Computed values

Within RPBE, silicon (Fd-3m) (strained along the (111) plane normal, no lateral cell relaxation) is found to have a true stress σ at a tensile strain of 18% of 18.0 GPa and a true stress σ at a tensile strain of 21% of 17.4 GPa. thermal ALD of RhSi on Si-terminated MnP-type RhSi(011) (axes b < a < c) from [RhCl(PF3)2]2, then SiH3Cl (doses: 10 Pa for 2 s then 100 Pa for 10 s, with 5 s purges) was studied in a mean-field microkinetic model on rev-vdW-DF2 (worse than guessing on published processes) (remark: this model missed its lab check; growth from the precursor alone may be false; some by-products' volatility is assumed; saturation is unsure, as dense layers rebuild the surface; unlimited, CVD-like growth from an endless supply of gas; the amount may depend on the film's assumed reach), where its net growth per cycle (GPC) of Rh at 400 °C equals 33 atoms/nm² and its net growth per cycle (GPC) of Si at 400 °C equals 44 atoms/nm².